Relaxed structures from a DFT study of a Ga vacancy near the interface of pseudomorphic Al0.25Ga0.75N on GaN(0001)

They can include metastable forms and reference structures, such as a clean host or a free molecule. Learned potentials proposed many of the starting structures, and made any amorphous part.

A periodic cell (Al20Ga139N160, charge +4, net moment 1 μB), relaxed in r2SCAN:
319
Lattice="12.7344 0 0 0 11.0283 0 0 0 25.7721" pbc="T T T"
N -0.001 1.828 0.721
N 3.183 1.824 0.673
N 6.364 1.827 0.719
N 9.547 1.826 0.674
N 1.59 4.574 0.722
N 4.774 4.577 0.718
N 7.954 4.581 0.716
N 11.144 4.577 0.719
N -0.001 7.34 0.686
N 3.186 7.338 0.717
N 6.366 7.339 0.669
N 9.547 7.34 0.716
N 1.592 10.095 0.735
N 4.775 10.099 0.718
N 7.958 10.097 0.715
N 11.141 10.097 0.735
Ga 1.597 0.917 1.316
Ga 4.768 0.911 1.326
Ga 7.958 0.909 1.321
Ga 11.135 0.919 1.317
Ga 3.186 3.652 1.329
Ga 6.365 3.662 1.335
Ga 9.544 3.659 1.32
Ga 12.733 3.661 1.338
Ga 1.594 6.414 1.309
Ga 4.784 6.417 1.318
Ga 7.949 6.421 1.318
Ga 11.137 6.416 1.31
Ga 3.193 9.172 1.322
Ga 6.367 9.17 1.317
Ga 9.54 9.174 1.323
Ga 12.733 9.171 1.321
N 1.591 0.909 3.3
N 4.763 0.906 3.304
N 7.953 0.903 3.294
N 11.138 0.919 3.302
N 3.183 3.642 3.308
N 6.364 3.657 3.301
N 9.542 3.659 3.293
N 12.732 3.65 3.315
N 1.597 6.401 3.287
N 4.779 6.407 3.29
N 7.953 6.417 3.29
N 11.131 6.406 3.29
N 3.196 9.164 3.297
N 6.366 9.167 3.289
N 9.537 9.17 3.298
N 12.732 9.168 3.35
Ga 1.629 10.107 3.847
Ga 0.003 1.817 3.922
Ga 3.179 1.814 3.937
Ga 6.361 1.823 3.911
Ga 9.533 1.83 3.909
Ga 1.597 4.562 3.909
Ga 4.774 4.571 3.912
Ga 7.95 4.581 3.906
Ga 11.132 4.565 3.904
Ga 3.193 7.319 3.89
Ga 6.364 7.332 3.909
Ga 9.539 7.329 3.9
Ga 12.733 7.284 3.851
Ga 4.788 10.095 3.899
Ga 7.945 10.096 3.904
Ga 11.102 10.115 3.853
N 0.012 1.798 5.928
N 3.143 1.782 5.944
N 6.353 1.818 5.885
N 9.54 1.823 5.883
N 1.591 4.564 5.887
N 4.763 4.559 5.887
N 7.95 4.581 5.878
N 11.142 4.569 5.884
N -0.001 7.3 5.884
N 3.185 7.314 5.863
N 6.361 7.331 5.881
N 9.548 7.334 5.879
N 1.609 10.074 5.891
N 4.78 10.094 5.871
N 7.957 10.093 5.881
N 11.126 10.104 5.891
Ga 12.728 9.157 6.06
Ga 1.568 0.842 6.545
Ga 4.774 0.895 6.509
Ga 7.944 0.904 6.496
Ga 11.124 0.924 6.489
Ga 3.18 3.639 6.508
Ga 0 3.658 6.495
Ga 6.364 3.656 6.502
Ga 9.534 3.665 6.489
Ga 1.613 6.396 6.474
Ga 4.78 6.398 6.494
Ga 7.949 6.414 6.498
Ga 11.119 6.402 6.477
Ga 3.207 9.146 6.453
Ga 6.365 9.167 6.489
Ga 9.53 9.164 6.481
N 3.393 9.053 8.383
N 4.766 0.905 8.481
N 7.949 0.91 8.466
N 11.123 0.951 8.462
N 3.173 3.615 8.48
N 0.004 3.671 8.472
N 6.367 3.665 8.47
N 9.535 3.688 8.457
N 1.613 6.404 8.452
N 4.779 6.397 8.465
N 7.964 6.436 8.465
N 11.133 6.434 8.452
N 6.373 9.172 8.46
N 9.557 9.178 8.457
N 1.546 0.725 8.69
Ga 6.365 1.84 9.116
Ga 9.486 1.885 9.113
Ga 1.621 4.535 9.125
Ga 4.78 4.564 9.109
Ga 7.941 4.605 9.111
Ga 11.107 4.563 9.112
Ga 3.202 7.297 9.114
Ga 6.367 7.335 9.101
Ga 9.533 7.343 9.124
Ga 4.814 10.123 9.112
Ga 7.916 10.114 9.107
Ga 3.232 1.815 9.182
Ga 12.641 1.898 9.171
Ga 0.013 7.002 9.194
Ga 10.853 10.293 9.21
N 1.181 10.573 9.338
N 1.332 10.456 10.601
N 0.016 7.377 11.031
N 6.373 1.843 11.065
N 3.224 1.888 11.097
N 9.549 1.86 11.055
N 12.702 1.903 11.082
N 1.599 4.623 11.067
N 4.784 4.605 11.059
N 7.961 4.61 11.06
N 11.136 4.632 11.055
N 3.185 7.351 11.055
N 6.37 7.369 11.053
N 9.549 7.369 11.062
N 4.794 10.141 11.058
N 7.967 10.13 11.055
N 11.118 10.145 11.062
Ga 12.69 9.202 11.637
Ga 7.961 0.94 11.73
Ga 1.606 1.095 11.722
Ga 3.207 3.725 11.748
Ga 6.379 3.682 11.714
Ga 9.541 3.698 11.729
Ga 12.723 3.745 11.734
Ga 4.824 6.41 11.727
Ga 7.955 6.437 11.724
Ga 11.108 6.449 11.741
Ga 6.416 9.192 11.728
Ga 9.519 9.186 11.736
Ga 4.8 0.95 11.755
Ga 11.123 0.977 11.759
Ga 1.614 6.44 11.752
Ga 3.446 9.064 11.781
N 1.628 0.952 13.631
N 6.372 3.692 13.645
N 0.029 9.187 13.569
N 3.189 9.209 13.627
N 9.559 9.206 13.648
N 4.755 0.953 13.682
N 7.997 0.952 13.669
N 11.115 0.956 13.675
N 0.004 3.7 13.651
N 3.187 3.662 13.679
N 9.558 3.659 13.667
N 1.566 6.469 13.668
N 4.81 6.468 13.664
N 7.934 6.467 13.665
N 11.183 6.476 13.662
N 6.374 9.171 13.665
Ga 0 1.863 14.312
Al 3.197 1.859 14.296
Ga 6.381 1.861 14.318
Al 9.549 1.86 14.301
Ga 1.595 4.608 14.324
Ga 4.788 4.607 14.319
Ga 7.962 4.611 14.311
Ga 11.144 4.614 14.318
Ga 3.19 7.347 14.325
Al 0.009 7.377 14.274
Al 6.376 7.366 14.297
Ga 9.55 7.366 14.315
Ga 1.594 10.136 14.286
Ga 4.803 10.141 14.327
Ga 7.967 10.131 14.318
Ga 11.15 10.128 14.293
N 0.006 7.377 16.15
N 3.185 1.849 16.168
N 0.008 1.886 16.241
N 9.556 1.851 16.175
N 7.933 4.589 16.247
N 11.179 4.593 16.248
N 3.188 7.402 16.245
N 6.372 7.364 16.172
N 9.556 7.399 16.245
N 1.629 10.104 16.216
N 4.748 10.101 16.248
N 7.996 10.103 16.248
N 11.125 10.1 16.226
N 6.373 1.885 16.251
N 1.564 4.594 16.252
N 4.811 4.59 16.251
Ga 1.604 0.934 16.868
Ga 4.773 0.938 16.873
Ga 7.971 0.935 16.875
Ga 11.141 0.933 16.866
Al 0.003 3.689 16.866
Ga 3.188 3.681 16.873
Al 6.373 3.688 16.867
Ga 9.555 3.682 16.873
Ga 4.791 6.448 16.875
Ga 7.957 6.447 16.872
Ga 1.584 6.453 16.87
Ga 11.157 6.454 16.867
Ga 0.007 9.196 16.867
Al 3.187 9.203 16.862
Ga 6.376 9.19 16.875
Al 9.559 9.201 16.859
N 0.003 3.681 18.744
N 6.37 3.683 18.746
N 3.184 9.198 18.739
N 9.558 9.198 18.739
N 1.627 0.941 18.808
N 4.745 0.944 18.812
N 7.996 0.944 18.815
N 11.114 0.942 18.807
N 3.186 3.643 18.813
N 9.555 3.645 18.814
N 1.561 6.46 18.809
N 4.81 6.46 18.814
N 7.931 6.459 18.813
N 11.182 6.461 18.808
N 0.006 9.159 18.806
N 6.37 9.159 18.814
Ga 0.003 1.849 19.426
Al 3.186 1.843 19.424
Al 9.556 1.843 19.424
Ga 6.371 1.851 19.427
Ga 1.588 4.598 19.426
Ga 4.785 4.596 19.427
Ga 7.957 4.597 19.428
Ga 11.152 4.599 19.426
Al 0.004 7.359 19.425
Ga 3.186 7.366 19.427
Al 6.371 7.357 19.425
Ga 9.556 7.366 19.425
Ga 1.601 10.111 19.43
Ga 4.772 10.111 19.427
Ga 7.971 10.111 19.427
Ga 11.141 10.111 19.427
N 3.184 1.837 21.308
N 9.555 1.837 21.308
N 0.002 7.354 21.309
N 6.369 7.352 21.308
N 0.002 1.874 21.377
N 6.369 1.875 21.377
N 1.56 4.577 21.377
N 4.809 4.575 21.377
N 7.928 4.575 21.378
N 11.178 4.577 21.377
N 3.184 7.39 21.378
N 9.554 7.39 21.377
N 1.626 10.09 21.38
N 4.743 10.089 21.377
N 7.995 10.089 21.377
N 11.114 10.09 21.378
Ga 1.6 0.922 21.982
Ga 4.77 0.922 21.979
Ga 7.967 0.922 21.978
Ga 11.138 0.921 21.981
Al 0.002 3.675 21.979
Ga 3.185 3.667 21.979
Al 6.369 3.675 21.98
Ga 9.553 3.668 21.979
Ga 1.586 6.436 21.982
Ga 4.784 6.435 21.978
Ga 7.955 6.436 21.977
Ga 11.152 6.436 21.981
Ga 0.002 9.182 21.984
Al 3.185 9.189 21.983
Ga 6.369 9.182 21.978
Al 9.553 9.189 21.981
N 1.626 0.93 23.943
N 4.741 0.933 23.937
N 7.993 0.933 23.937
N 11.108 0.931 23.942
N 3.183 3.628 23.937
N 9.551 3.629 23.937
N 0.001 3.668 23.874
N 6.367 3.669 23.874
N 1.557 6.445 23.943
N 4.81 6.445 23.936
N 7.925 6.446 23.935
N 11.179 6.446 23.941
N 0 9.143 23.946
N 6.367 9.144 23.936
N 3.183 9.184 23.879
N 9.553 9.185 23.878
Ga 0 1.836 24.527
Al 3.185 1.831 24.537
Ga 6.367 1.835 24.527
Al 9.549 1.831 24.537
Ga 1.589 4.582 24.527
Ga 4.779 4.584 24.527
Ga 7.955 4.586 24.525
Ga 11.146 4.583 24.526
Al 0 7.344 24.542
Ga 3.186 7.347 24.524
Al 6.367 7.344 24.535
Ga 9.549 7.348 24.523
Ga 1.596 10.1 24.532
Ga 4.774 10.102 24.526
Ga 7.961 10.102 24.524
Ga 11.139 10.101 24.532

A periodic cell (Al20Ga139N160, charge +4, net moment 1 μB), relaxed in r2SCAN:
319
Lattice="12.7344 0 0 0 11.0283 0 0 0 25.7721" pbc="T T T"
N 0.001 1.841 0.723
N 3.188 1.84 0.675
N 6.375 1.839 0.72
N 9.559 1.838 0.679
N 1.594 4.589 0.728
N 4.782 4.587 0.72
N 7.965 4.594 0.719
N 11.152 4.596 0.726
N 6.377 7.349 0.673
N 0.004 7.35 0.676
N 3.189 7.351 0.74
N 9.561 7.355 0.724
N 1.603 10.107 0.741
N 4.782 10.108 0.738
N 7.974 10.109 0.719
N 11.147 10.112 0.722
Ga 1.599 0.933 1.312
Ga 4.777 0.933 1.315
Ga 7.973 0.922 1.323
Ga 11.143 0.922 1.332
Ga 0.001 3.673 1.344
Ga 3.188 3.669 1.328
Ga 6.378 3.676 1.333
Ga 9.558 3.671 1.326
Ga 1.582 6.428 1.319
Ga 4.798 6.425 1.311
Ga 7.968 6.433 1.322
Ga 11.153 6.435 1.331
Ga 3.195 9.187 1.333
Ga 6.389 9.179 1.31
Ga 9.562 9.19 1.339
Ga 12.73 9.18 1.313
N 1.597 0.929 3.297
N 4.779 0.935 3.301
N 7.972 0.918 3.298
N 11.152 0.916 3.316
N 0.004 3.667 3.321
N 3.188 3.662 3.312
N 6.381 3.674 3.304
N 9.564 3.676 3.3
N 1.582 6.422 3.306
N 4.803 6.413 3.292
N 7.976 6.433 3.295
N 11.163 6.437 3.312
N 0 9.182 3.296
N 6.401 9.178 3.29
N 9.573 9.189 3.315
N 3.203 9.181 3.365
Ga 3.199 7.288 3.845
Ga 1.568 10.126 3.832
Ga 4.842 10.131 3.842
Ga 0.003 1.835 3.928
Ga 3.181 1.831 3.927
Ga 6.388 1.842 3.907
Ga 9.558 1.844 3.917
Ga 1.594 4.579 3.918
Ga 4.788 4.573 3.912
Ga 7.974 4.596 3.91
Ga 11.148 4.597 3.922
Ga 6.391 7.341 3.907
Ga 9.565 7.348 3.917
Ga 0.005 7.359 3.931
Ga 7.988 10.112 3.91
Ga 11.154 10.11 3.926
N 0.024 1.813 5.93
N 3.16 1.8 5.938
N 6.373 1.83 5.884
N 9.558 1.846 5.889
N 1.599 4.588 5.897
N 4.772 4.568 5.892
N 7.969 4.596 5.882
N 11.161 4.606 5.899
N 3.205 7.308 5.881
N 6.382 7.34 5.884
N 0.027 7.393 5.942
N 9.572 7.351 5.891
N 1.618 10.099 5.862
N 4.829 10.114 5.877
N 7.99 10.107 5.888
N 11.189 10.108 5.928
Ga 3.229 9.167 6.005
Ga 1.581 0.857 6.52
Ga 4.789 0.925 6.487
Ga 7.971 0.92 6.502
Ga 11.132 0.929 6.515
Ga 0.004 3.669 6.507
Ga 3.179 3.655 6.514
Ga 6.386 3.671 6.493
Ga 9.56 3.687 6.509
Ga 1.595 6.418 6.493
Ga 4.812 6.402 6.482
Ga 7.984 6.427 6.506
Ga 11.16 6.445 6.52
Ga 0.056 9.231 6.522
Ga 6.415 9.17 6.481
Ga 9.58 9.183 6.503
N 4.757 0.909 8.457
N 7.952 0.919 8.47
N 11.101 0.944 8.475
N 3.147 3.587 8.487
N 12.733 3.647 8.475
N 6.38 3.677 8.461
N 9.562 3.711 8.472
N 1.594 6.428 8.463
N 4.803 6.397 8.455
N 7.982 6.446 8.47
N 11.211 6.503 8.487
N 6.403 9.163 8.453
N 9.609 9.191 8.473
N 1.469 0.587 8.654
N 0.239 9.463 8.655
Ga 6.401 1.875 9.119
Ga 9.52 1.883 9.121
Ga 1.566 4.528 9.131
Ga 4.783 4.506 9.118
Ga 7.972 4.615 9.119
Ga 11.148 4.629 9.121
Ga 6.399 7.328 9.128
Ga 9.573 7.356 9.127
Ga 8.032 10.119 9.116
Ga 3.169 1.751 9.167
Ga 12.633 1.846 9.159
Ga 3.207 6.967 9.219
Ga 0.063 7.389 9.17
Ga 11.106 10.189 9.158
Ga 5.12 10.276 9.213
N 1.242 10.316 9.261
N 1.454 10.194 10.691
N 3.167 7.354 11.045
N 4.764 10.125 11.042
N 3.162 1.84 11.073
N 6.343 1.842 11.058
N 9.522 1.858 11.061
N 12.686 1.866 11.076
N 1.58 4.611 11.066
N 4.752 4.603 11.057
N 7.945 4.607 11.063
N 11.127 4.619 11.063
N 6.357 7.356 11.059
N 9.54 7.364 11.068
N 12.729 7.373 11.075
N 7.933 10.12 11.057
N 11.101 10.143 11.076
Ga 3.171 9.199 11.602
Ga 7.943 0.933 11.731
Ga 1.546 0.988 11.689
Ga 3.168 3.694 11.735
Ga 6.362 3.688 11.719
Ga 9.533 3.693 11.729
Ga 12.704 3.711 11.73
Ga 4.803 6.426 11.747
Ga 7.957 6.435 11.731
Ga 11.116 6.444 11.734
Ga 6.381 9.17 11.747
Ga 9.517 9.193 11.728
Ga 12.655 9.197 11.689
Ga 4.761 0.959 11.752
Ga 11.094 0.95 11.751
Ga 1.552 6.431 11.755
N 3.137 9.219 13.53
N 1.6 0.933 13.616
N 6.349 3.688 13.644
N 12.72 3.69 13.649
N 9.531 9.202 13.649
N 12.728 9.179 13.616
N 4.728 0.947 13.667
N 7.971 0.949 13.668
N 11.089 0.953 13.677
N 3.166 3.648 13.665
N 9.536 3.656 13.669
N 1.547 6.462 13.669
N 4.788 6.465 13.666
N 7.912 6.463 13.668
N 11.161 6.467 13.667
N 6.344 9.164 13.667
Al 3.163 1.846 14.281
Ga 6.356 1.853 14.315
Al 9.528 1.857 14.299
Ga 12.712 1.851 14.303
Ga 1.577 4.601 14.318
Ga 4.76 4.6 14.314
Ga 7.944 4.607 14.311
Ga 11.125 4.609 14.314
Ga 3.165 7.375 14.283
Al 6.356 7.36 14.299
Ga 9.535 7.363 14.313
Al 12.717 7.369 14.282
Ga 1.57 10.123 14.289
Ga 4.747 10.118 14.283
Ga 7.943 10.126 14.316
Ga 11.121 10.126 14.303
N 3.164 1.845 16.157
N 9.536 1.849 16.175
N 6.351 1.883 16.247
N 12.726 1.882 16.237
N 1.55 4.59 16.247
N 4.791 4.588 16.246
N 7.914 4.587 16.247
N 11.162 4.589 16.248
N 3.171 7.41 16.219
N 6.354 7.361 16.172
N 9.538 7.397 16.248
N 12.723 7.37 16.158
N 1.612 10.101 16.22
N 4.721 10.096 16.219
N 7.974 10.101 16.248
N 11.102 10.099 16.237
Ga 1.585 0.931 16.865
Ga 4.751 0.929 16.859
Ga 7.952 0.933 16.872
Ga 11.123 0.933 16.865
Ga 3.17 3.676 16.867
Al 6.354 3.686 16.864
Ga 9.538 3.679 16.871
Al 12.722 3.686 16.861
Ga 4.767 6.45 16.863
Ga 7.94 6.445 16.871
Ga 11.139 6.449 16.867
Ga 1.573 6.454 16.859
Al 3.168 9.201 16.857
Ga 6.35 9.192 16.863
Al 9.538 9.199 16.861
Ga 12.723 9.194 16.865
N 6.357 3.684 18.744
N 12.727 3.682 18.742
N 3.173 9.198 18.736
N 9.543 9.199 18.742
N 1.616 0.943 18.807
N 4.732 0.942 18.804
N 7.982 0.946 18.814
N 11.103 0.945 18.808
N 3.175 3.643 18.81
N 9.543 3.647 18.814
N 1.552 6.462 18.804
N 4.796 6.461 18.807
N 7.917 6.46 18.814
N 11.17 6.461 18.81
N 6.355 9.161 18.807
N 12.728 9.161 18.807
Al 3.175 1.843 19.421
Al 9.543 1.846 19.422
Ga 6.357 1.851 19.423
Ga 12.727 1.852 19.424
Ga 1.578 4.6 19.421
Ga 4.772 4.6 19.423
Ga 7.945 4.599 19.426
Ga 11.142 4.599 19.424
Ga 3.175 7.368 19.425
Al 6.358 7.36 19.42
Ga 9.544 7.367 19.423
Al 12.729 7.36 19.421
Ga 1.59 10.113 19.426
Ga 4.759 10.113 19.424
Ga 7.956 10.113 19.423
Ga 11.129 10.113 19.424
N 3.18 1.841 21.308
N 9.548 1.843 21.307
N 6.362 7.357 21.308
N 12.733 7.358 21.308
N 6.362 1.879 21.377
N 12.732 1.88 21.378
N 1.556 4.582 21.376
N 4.804 4.582 21.377
N 7.923 4.58 21.378
N 11.173 4.581 21.377
N 3.18 7.396 21.379
N 9.548 7.394 21.376
N 1.622 10.095 21.38
N 4.738 10.094 21.379
N 7.988 10.094 21.377
N 11.108 10.095 21.377
Ga 1.595 0.927 21.981
Ga 4.766 0.926 21.979
Ga 7.963 0.927 21.977
Ga 11.133 0.927 21.978
Ga 3.179 3.673 21.976
Al 6.364 3.68 21.978
Ga 9.549 3.673 21.978
Al 12.731 3.681 21.979
Ga 1.583 6.441 21.98
Ga 4.778 6.441 21.979
Ga 7.95 6.441 21.976
Ga 11.146 6.441 21.977
Al 3.181 9.194 21.984
Ga 6.364 9.188 21.979
Al 9.549 9.194 21.978
Ga 12.732 9.187 21.98
N 1.626 0.939 23.945
N 4.742 0.939 23.943
N 7.996 0.942 23.939
N 11.109 0.941 23.939
N 3.183 3.637 23.938
N 9.554 3.638 23.94
N 0.001 3.678 23.877
N 6.369 3.678 23.875
N 1.56 6.454 23.945
N 4.81 6.455 23.944
N 7.928 6.455 23.938
N 11.179 6.455 23.939
N 0.003 9.153 23.945
N 3.185 9.191 23.885
N 6.368 9.153 23.943
N 9.554 9.192 23.875
Al 3.185 1.841 24.536
Ga 6.372 1.844 24.525
Al 9.554 1.841 24.54
Ga 12.732 1.845 24.527
Ga 1.589 4.592 24.529
Ga 4.78 4.591 24.525
Ga 7.959 4.595 24.526
Ga 11.148 4.596 24.53
Al 0 7.352 24.537
Ga 3.185 7.356 24.532
Al 6.372 7.352 24.535
Ga 9.555 7.358 24.528
Ga 1.597 10.109 24.532
Ga 4.776 10.109 24.531
Ga 7.968 10.11 24.525
Ga 11.139 10.112 24.526

A periodic cell (Al20Ga139N160, charge +4, net moment 1 μB), relaxed in r2SCAN:
319
Lattice="12.7344 0 0 0 11.0283 0 0 0 25.7721" pbc="T T T"
N 3.18 1.845 0.674
N 6.356 1.846 0.72
N 9.537 1.846 0.67
N 12.726 1.85 0.716
N 1.585 4.601 0.718
N 4.771 4.604 0.72
N 7.947 4.601 0.716
N 11.134 4.599 0.714
N 3.178 7.361 0.721
N 6.356 7.361 0.677
N 9.539 7.359 0.717
N 12.728 7.359 0.689
N 1.584 10.114 0.736
N 4.765 10.115 0.719
N 7.945 10.115 0.719
N 11.131 10.113 0.733
Ga 1.59 0.939 1.31
Ga 4.765 0.924 1.327
Ga 7.951 0.929 1.322
Ga 11.124 0.938 1.307
Ga 3.18 3.679 1.319
Ga 6.358 3.681 1.335
Ga 9.538 3.678 1.318
Ga 12.726 3.688 1.327
Ga 1.589 6.438 1.317
Ga 4.773 6.442 1.328
Ga 7.94 6.44 1.321
Ga 11.13 6.437 1.311
Ga 3.183 9.193 1.329
Ga 6.353 9.192 1.33
Ga 9.528 9.193 1.324
Ga 12.723 9.192 1.322
N 1.583 0.944 3.29
N 4.761 0.916 3.305
N 7.943 0.926 3.295
N 11.12 0.942 3.285
N 3.177 3.683 3.292
N 6.353 3.681 3.302
N 9.533 3.684 3.29
N 12.722 3.691 3.296
N 1.592 6.436 3.302
N 4.761 6.446 3.307
N 7.939 6.442 3.293
N 11.121 6.436 3.29
N 3.175 9.193 3.307
N 6.34 9.197 3.309
N 9.517 9.194 3.299
N 12.717 9.197 3.351
Ga 1.61 10.143 3.847
Ga 11.083 10.141 3.846
Ga 6.352 1.845 3.912
Ga 3.185 1.854 3.904
Ga 9.522 1.854 3.905
Ga 12.715 1.856 3.888
Ga 1.587 4.591 3.904
Ga 4.767 4.604 3.909
Ga 7.941 4.604 3.906
Ga 11.123 4.594 3.901
Ga 12.721 7.315 3.858
Ga 3.178 7.362 3.923
Ga 6.355 7.359 3.918
Ga 9.526 7.353 3.902
Ga 4.756 10.114 3.934
Ga 7.926 10.121 3.911
N 3.178 1.847 5.875
N 6.345 1.84 5.887
N 9.527 1.846 5.879
N 12.708 1.853 5.863
N 1.582 4.596 5.883
N 4.764 4.609 5.883
N 7.943 4.604 5.877
N 11.128 4.604 5.879
N 12.724 7.339 5.895
N 3.163 7.381 5.926
N 6.353 7.362 5.89
N 9.535 7.359 5.88
N 1.571 10.14 5.891
N 4.713 10.1 5.943
N 7.922 10.115 5.89
N 11.093 10.13 5.882
Ga 12.702 9.201 6.06
Ga 4.761 0.925 6.51
Ga 7.936 0.927 6.5
Ga 1.572 0.957 6.454
Ga 11.12 0.951 6.472
Ga 3.184 3.682 6.491
Ga 6.356 3.681 6.498
Ga 9.527 3.687 6.485
Ga 12.717 3.688 6.489
Ga 1.595 6.42 6.489
Ga 4.772 6.44 6.499
Ga 7.939 6.435 6.502
Ga 11.109 6.432 6.481
Ga 3.11 9.205 6.541
Ga 6.332 9.191 6.511
Ga 9.503 9.186 6.48
N 11.133 0.943 8.448
N 1.589 1.167 8.384
N 4.773 0.909 8.482
N 7.951 0.917 8.47
N 3.205 3.68 8.464
N 6.37 3.677 8.467
N 9.534 3.691 8.454
N 12.719 3.69 8.469
N 1.614 6.404 8.463
N 4.78 6.445 8.468
N 7.958 6.444 8.469
N 11.132 6.449 8.456
N 6.309 9.187 8.482
N 9.525 9.182 8.457
N 2.998 9.247 8.686
Ga 6.371 1.848 9.116
Ga 3.232 1.852 9.113
Ga 9.5 1.884 9.108
Ga 12.7 1.858 9.114
Ga 1.613 4.527 9.11
Ga 4.8 4.592 9.11
Ga 7.947 4.609 9.112
Ga 11.108 4.566 9.108
Ga 9.531 7.347 9.127
Ga 6.374 7.353 9.123
Ga 7.888 10.12 9.113
Ga 0.014 7.011 9.205
Ga 3.205 7.234 9.171
Ga 4.788 10.15 9.186
Ga 10.831 10.294 9.196
N 1.793 9.512 9.331
N 1.766 9.709 10.593
N 11.176 10.115 11.034
N 0.003 1.831 11.056
N 3.222 1.832 11.056
N 6.388 1.831 11.066
N 9.572 1.833 11.051
N 1.611 4.58 11.061
N 4.806 4.584 11.059
N 7.978 4.593 11.062
N 11.143 4.595 11.054
N 0.014 7.311 11.055
N 3.228 7.288 11.083
N 9.568 7.347 11.065
N 6.393 7.35 11.067
N 4.851 10.12 11.103
N 7.995 10.109 11.057
Ga 12.726 9.146 11.632
Ga 7.977 0.918 11.727
Ga 11.146 0.942 11.748
Ga 3.23 3.708 11.734
Ga 6.398 3.665 11.718
Ga 9.551 3.67 11.729
Ga 12.727 3.716 11.72
Ga 4.843 6.399 11.745
Ga 7.972 6.42 11.73
Ga 11.118 6.412 11.748
Ga 3.349 9.114 11.708
Ga 6.431 9.174 11.747
Ga 9.549 9.165 11.73
Ga 4.822 0.925 11.757
Ga 1.618 1.213 11.798
Ga 1.634 6.401 11.758
N 0.017 3.673 13.641
N 6.387 3.675 13.648
N 0.046 9.165 13.566
N 3.202 9.191 13.606
N 9.58 9.19 13.642
N 1.643 0.939 13.655
N 4.767 0.939 13.683
N 8.011 0.935 13.666
N 11.13 0.935 13.667
N 3.202 3.638 13.667
N 9.57 3.639 13.668
N 1.582 6.444 13.672
N 4.831 6.448 13.677
N 7.951 6.45 13.67
N 11.194 6.452 13.668
N 6.396 9.152 13.679
Al 3.227 1.846 14.313
Ga 6.396 1.843 14.319
Al 9.56 1.841 14.298
Ga 12.729 1.848 14.328
Ga 1.609 4.587 14.321
Ga 4.803 4.592 14.32
Ga 7.976 4.595 14.314
Ga 11.155 4.594 14.318
Ga 3.21 7.345 14.31
Al 6.394 7.349 14.304
Al 0.023 7.353 14.273
Ga 9.565 7.35 14.317
Ga 1.619 10.098 14.285
Ga 4.806 10.111 14.311
Ga 7.984 10.114 14.318
Ga 11.17 10.107 14.292
N 0.017 7.365 16.149
N 3.196 1.84 16.177
N 9.568 1.839 16.173
N 0.016 1.875 16.248
N 1.574 4.58 16.249
N 7.944 4.578 16.25
N 11.19 4.581 16.248
N 3.199 7.393 16.239
N 6.384 7.352 16.178
N 9.567 7.39 16.247
N 1.639 10.094 16.215
N 4.758 10.091 16.242
N 8.009 10.094 16.25
N 11.137 10.089 16.225
N 6.384 1.875 16.252
N 4.819 4.577 16.252
Ga 1.614 0.922 16.871
Ga 4.786 0.923 16.873
Ga 7.982 0.925 16.875
Ga 11.148 0.92 16.87
Al 0.013 3.681 16.87
Ga 3.198 3.673 16.878
Al 6.383 3.678 16.869
Ga 9.565 3.67 16.874
Ga 1.597 6.444 16.864
Ga 4.798 6.439 16.872
Ga 7.968 6.437 16.875
Ga 11.167 6.444 16.866
Ga 0.018 9.186 16.867
Al 3.199 9.193 16.86
Ga 6.384 9.182 16.872
Al 9.569 9.191 16.861
N 0.009 3.678 18.746
N 6.376 3.68 18.747
N 3.19 9.195 18.738
N 9.564 9.195 18.74
N 1.633 0.938 18.809
N 4.751 0.94 18.813
N 8.002 0.941 18.815
N 11.12 0.938 18.81
N 3.192 3.641 18.816
N 9.561 3.641 18.814
N 1.567 6.457 18.806
N 4.816 6.456 18.813
N 7.937 6.456 18.815
N 11.188 6.457 18.808
N 0.012 9.157 18.806
N 6.377 9.157 18.812
Ga 0.009 1.847 19.428
Al 3.192 1.84 19.425
Ga 6.376 1.849 19.428
Al 9.56 1.841 19.425
Ga 1.594 4.597 19.428
Ga 4.791 4.596 19.429
Ga 7.962 4.595 19.429
Ga 11.157 4.597 19.427
Al 0.01 7.357 19.424
Ga 3.191 7.364 19.426
Al 6.376 7.356 19.424
Ga 9.562 7.364 19.426
Ga 1.607 10.108 19.43
Ga 4.777 10.108 19.427
Ga 7.976 10.108 19.426
Ga 11.147 10.108 19.429
N 3.186 1.842 21.309
N 9.556 1.841 21.309
N 0.004 7.358 21.308
N 6.37 7.356 21.307
N 0.004 1.879 21.378
N 6.37 1.88 21.378
N 1.562 4.582 21.378
N 4.811 4.581 21.378
N 7.929 4.58 21.378
N 11.179 4.583 21.377
N 3.186 7.395 21.377
N 9.556 7.395 21.378
N 1.627 10.095 21.38
N 4.745 10.094 21.377
N 7.996 10.094 21.377
N 11.115 10.094 21.379
Ga 1.602 0.927 21.982
Ga 4.772 0.927 21.979
Ga 7.968 0.927 21.979
Ga 11.139 0.926 21.981
Al 0.003 3.682 21.979
Ga 3.187 3.673 21.979
Al 6.369 3.68 21.981
Ga 9.553 3.673 21.978
Ga 1.588 6.443 21.981
Ga 4.785 6.442 21.979
Ga 7.955 6.441 21.979
Ga 11.153 6.443 21.981
Ga 0.003 9.187 21.984
Al 3.186 9.195 21.983
Ga 6.37 9.186 21.979
Al 9.553 9.195 21.982
N 1.624 0.943 23.943
N 4.738 0.944 23.937
N 7.989 0.944 23.937
N 11.105 0.943 23.942
N 3.182 3.642 23.938
N 9.547 3.642 23.936
N 6.364 3.681 23.875
N 12.732 3.682 23.873
N 1.554 6.46 23.942
N 4.807 6.459 23.938
N 7.92 6.459 23.938
N 11.176 6.46 23.941
N 3.179 9.196 23.879
N 6.363 9.155 23.937
N 9.548 9.197 23.878
N 12.732 9.156 23.946
Al 3.184 1.844 24.538
Ga 6.363 1.848 24.528
Al 9.544 1.844 24.535
Ga 12.731 1.849 24.523
Ga 1.587 4.598 24.525
Ga 4.777 4.6 24.528
Ga 7.951 4.599 24.526
Ga 11.142 4.597 24.523
Ga 3.183 7.361 24.527
Al 6.363 7.359 24.54
Ga 9.545 7.361 24.524
Al 12.732 7.357 24.543
Ga 1.592 10.112 24.532
Ga 4.77 10.114 24.527
Ga 7.955 10.114 24.527
Ga 11.135 10.112 24.53
